First-principles data

## InGaZnO4 [P2/m], Al on Zn's site next to Li on Zn's site, Ga and Zn ordered in rows, charge +1, spin 1/2, about C1 symmetry, nucleus: Ga with 5 O at 1.87 to 2.12 Å, 1.92 Å from the atom with the most spin
r2SCAN on HSE06 geometries results
net unpaired spin inside the atomic Voronoi polyhedron: -0.011 electrons

## Cl/Ge(100)-(2×1) (two Cl per dimer, one on each atom), recoil ejection of Ge from the surface, out-of-plane outward kick to Ge, surface bonds 4 Ge-Ge, 3.28 Å below the highest atom, 1.28 nm² cell, T 0 K
r²SCAN results
mean germanium-germanium bond length to the surface before the kick: 2.46 angstrom

## zinc-blende ZnS [F-43m], Ge on S's site, with the pure elements as reservoirs
r2SCAN with HSE06 band edges results
remark: not checked against measurements
formation energy with the Fermi level at midgap: 4.56 eV
energetically most favorable charge state, Fermi level halfway between VBM and CBM: 0.00 e

## Te_P-doped InAlP₂ (P-4m2) at 6.25% site fraction, 1.4×10²¹ Te/cm³, long-range-ordered alloy, regularly spaced neutral dopants, constrained to the pristine r2SCAN cell, no SO coupling
TASK on r2SCAN geometries results
remark: not checked against measurements
Fermi velocity relative to that of the undoped band, corrected for supercell zone folding: 0.99
retained spectral weight (unfolded band, Fermi surface): 94 %
proportion of the band's wavefunction weight on Te sites at E = EF: 3.6 %
percentage contribution of the replaced atom to the undoped band at the Fermi level: 2.4 %

## the gas-phase protolysis SiBr4 + CH3C(O)OH → SiBr3OC(CH3)(O) + HBr
PW6B95-D3(BJ)//ωB97X-D3(BJ) results
H(products) − H(reactants) at 298 K: -2.5 kJ/mol

## clean β-Ga₂O₃(010) slab, surface Ga atom (bonded to 3 O, and to N of the adsorbate; level with the adsorbate-free surface's top heavy atom; Ga-O 1.82 to 1.95 Å, Ga-adsorbate N 2.01 Å) beside reacted SiMe2(NMe2)2 (split into C4H12NSi (on Ga and O) and C2H6N (on Ga)), adsorption density 0.73 nm⁻²
PBEsol ΔSCF on r2SCAN+rVV10 geometries results
remark: its lab check passed, but had no case like this; the surface is metastable, as it has a lower form; other products may be lower
gallium 2p3/2 core-electron binding energy shift (ΔCEBE) from the same level in the substrate: 0.67 eV

## 3C-SiC [F-43m, #216], complex of B incorporated on the C sublattice and a H interstitial defect (B_C–Hᵢ), 3C, q = +1, S = 1/2, approx. C2v
DD-PBE0 on HSE06 geometries results
remark: probably depends on the cell's size
net unpaired spin on all boron atoms combined: 0.21 electrons
net unpaired spin on all carbon atoms combined: 0.64 electrons
net unpaired spin on all hydrogen atoms combined: 0.01 electrons
net unpaired spin on all silicon atoms combined: 0.14 electrons

## clean Ir(111) surface, Ru atom (bonded to 6 C, and to 4 Ir of the surface) of intact adsorbed RuCp2, adsorption density 0.98 nm⁻²
RPBE ΔSCF on r2SCAN+rVV10 geometries results
remark: not checked against measurements; partly dissociated, with a bond stretched by over 18%; at best metastable, as a reacted form is lower; less sure for a transition metal in a compound
core-level Ru 3d5/2 binding-energy shift (relative to Ru bonded to 10 C in gaseous RuCp2, after adding the adsorbate-free surface's work function): -0.41 eV

## amorphous oxide of In and Zn in the atomic ratio 1:3, Zn atom (bonded to 5 O; to 4 O without the defect; 2.71 Å from the defect) at interstitial H (charge -1; as a hydroxyl; nearest metals Zn at 2.2 Å, Zn at 2.4 Å, Zn at 2.5 Å, Zn at 2.5 Å and Zn at 2.6 Å)
LAK on r2SCAN geometries results
remark: such values missed their lab check; a learned potential made the glass; it may ionize in a larger cell; metals trap two of the electrons, and in HSE06 such forms are almost never as stable as charge +1
QCC C_Q for Zn-67: 16.7 MHz

## α-cristobalite SiO2(101) with 4.9 single silanols per nm², gain peak (mostly the antisymmetric deformation of CH3 bonded to O) in the infrared difference spectrum (after less before, reacting groups only, field normal to the surface, 20 cm-1 line width) of the step O-H* + Si(nPr)(OMe)3 → O-Si(OMe)3* + C3H8, 1.6 nm² cell
r2SCAN+rVV10 results
remark: such values missed their lab check in r2SCAN+rVV10; the product may have lower forms
harmonic wavenumber: 1483 cm-1

## decomposition of adsorbed MoOCl to adsorbed MoO and adsorbed Cl on silicon-terminated Mo₃Si(110) with 14.8 preadsorbed silicon atoms per square nanometer, A = 1.35 nm²
rev-vdW-DF2 results
remark: this method missed its lab check on clean surfaces' barriers; the surface itself rearranges; an adsorbed state may be short-lived; the layer rearranges into a higher form than its reference, and a lower one may exist; the layer has a lower arrangement that the search missed
activation barrier for the back reaction starting from separately adsorbed products: 0.27 eV

## bare Cu(111), surface Cu atom (bonded to 9 Cu, and to N of the adsorbate; 0.3 Å above the adsorbate-free surface's top heavy atom) beside intact adsorbed trimethyl(pyrrolidino)silane, coverage 0.67 per nm²
r2SCAN on r2SCAN+rVV10 geometries results
ground-state QTAIM charge of Cu: 0.14 e
final-state Bader charge of Cu, including the core-hole charge: 0.63 e

## O overlayer of adatoms on Al-terminated NiAl(100), A = 1.0 nm²
rev-vdW-DF2 results
remark: not checked against measurements; the surface itself rearranges; lies above a mixture of thinner and denser layers in rev-vdW-DF2; may be far too high, as forms that rebuild the surface were set aside
integral formation energy per adsorbate at 9.0 nm⁻², referred to gaseous O₂: -4.55 eV
integral formation energy per adsorbate at 10.0 nm⁻², referred to gaseous O₂: -4.47 eV

## amorphous oxide of In and Zn in the atomic ratio 5:1, O atom (bonded to 4 In; to 3 In without the defect; 3.68 Å from the defect) at an O vacancy with one H 2.8 Å away (charge -1; as H on metal; the missing O was bonded to 3 In; the metals nearest to the vacant site are In at 1.5 Å, In at 1.9 Å, In at 2.3 Å, In at 2.8 Å and In at 3.4 Å)
LAK on r2SCAN geometries results
remark: such values missed their lab check; a learned potential made the glass; metals trap two of the electrons, and in HSE06 such forms are almost never as stable as charge +1
¹⁷O quadrupole coupling C_Q (eQV_zz/h): 3.90 MHz

## HfO2 [Pca21], Al on Hf's site next to Ti on Hf's site, charge 0, spin 1/2, about C1 symmetry, nucleus: O with 1 Al at 1.88 Å, 1 Hf at 2.23 Å and 1 Ti at 2.70 Å, with the most spin
r2SCAN on HSE06 geometries results
remark: a lower, rearranged state exists; the electron may be partly the host's own; in a test radical the isotropic part was over 25% off the all-electron value
Fermi contact hyperfine coupling a_iso of ¹⁷O: -89.8 MHz
anisotropic ¹⁷O hyperfine coupling constant b (A∥ = a + 2b): -107 MHz

## amorphous In-Ga oxide (In:Ga = 2:1), In atom (bonded to 6 O; 2.78 Å from the defect) at interstitial H (charge -1; as a hydroxyl; nearest metals In at 2.8 Å, In at 2.9 Å, Ga at 2.9 Å, In at 3.0 Å and In at 3.1 Å)
LAK on r2SCAN geometries results
remark: such values missed their lab check, which had only other elements; a learned potential made the glass; metals trap two of the electrons, and in HSE06 such forms are almost never as stable as charge +1; includes a lasting rearrangement of the glass
¹¹⁵In quadrupolar coupling constant C_Q: 305 MHz

## ZnEt2 adsorbed on fluorinated MgO(111), with 13.1 bridging F per nm², coverage 1.09 per nm², intact
r2SCAN+rVV10 results
energy cost of deforming the surface to its adsorbed geometry: 0.00 eV
adsorbate distortion energy: 0.00 eV
interaction term of the adsorption energy, with adsorbate and surface in their deformed geometries: -0.40 eV
E_ads,nl (nonlocal dispersion part of the adsorption energy): -0.30 eV

## As dangling bond (backed by two Ga and one As) with Se in place of the As near the interface of Al2O3 on As-terminated GaAs(001), interface 2: GaAs(001)/Al₂O₃, lower GaAs face, As termination, 1.2 Å into GaAs
r²SCAN results
remark: one site in one model; the same calculation in HSE06 missed its lab check
E(0/-1) − EV, with EV of GaAs: 0.67 eV
E(-1/-2) − EV, with EV of GaAs: 0.79 eV

## decomposition of SiH₃CH₃* to SiH₂CH₃* + H* on Ni/Si-terminated NiSi(111) preloaded with 1.9 (Cp)/nm², A = 1.54 nm²
harmonic transition-state theory on rev-vdW-DF2 results
remark: this method missed its lab check on clean surfaces' barriers
log10 of the site-normalized backward rate constant in s⁻¹ at unit coverages, 300 °C: 0.2

## c-Si, complex of Au at a substitutional site and a Cr interstitial defect (Au_Si–Crᵢ), charge +1, spin 1, about C3v symmetry, nucleus: Cr with 9 Si at 2.49 to 2.77 Å and 1 Au at 2.59 Å, part of the defect and with the most spin
DD-PBE0 on HSE06 geometries results
remark: may be spin-contaminated
net unpaired spin inside the atomic Voronoi polyhedron: 3.247 electrons

## LiF (100) surface, ligand transfer F* + CH3OH → OCH3* + HF, which hands OCH3 to a top Li atom (originally bonded to 5 F), cell area 1.18 nm²
rev-vdW-DF2//r2SCAN+rVV10 results
remark: not checked against measurements
reactant adsorption energy before reaction (negative means binding): -0.35 eV
ΔE (separated reactants → separated products): 1.02 eV
reaction energy before product desorption, relative to the separated reactants: 0.63 eV
product desorption energy: 0.39 eV

## ordered Hf₀.₅Zr₀.₅O₂ [Pc, #7], complex of W incorporated on the Hf sublattice and an O vacancy (W_Hf–V_O), polar orthorhombic phase, Hf and Zr in alternate (001) planes, charge -1, spin 1/2, on the O site with 1 Hf and 2 Zr at a mean 2.11 Å, about C1 symmetry, nucleus: Zr with 6 O at 2.15 to 2.40 Å and 1 W at 2.81 Å, 2.81 Å from the atom with the most spin
PBEsol on HSE06 geometries results
remark: not checked against measurements; this charge is never the stable one; the ground state is unsure
quadrupole interaction constant eQV_zz/h for zirconium-91: -48.0 MHz

## reaction TiCpCl3(g) + Si3H8(g) → TiSi2(s) + CpH(g) + SiCl2(g) + 3 H2(g) + HCl(g)
optB88-vdW//rev-vdW-DF2 results
remark: this method missed its lab check, putting depositions too far uphill
reaction energy (electronic): 2.94 eV
reaction free energy at 200 °C with each gas at 1 bar: 0.58 eV
reaction free energy at 300 °C with each gas at 1 bar: 0.13 eV
reaction free energy at 400 °C with each gas at 1 bar: -0.32 eV

## Ni₂Al₃ [P-3m1, #164], I interstitial defect (Iᵢ), ground-state site, kick-out geometry with I on the Al site, I neighbors: 6 Ni and 6 Al, matrix Al shifted off-lattice
r²SCAN results
remark: rough, from a coarse k-mesh
V_rel: 19.1 Å³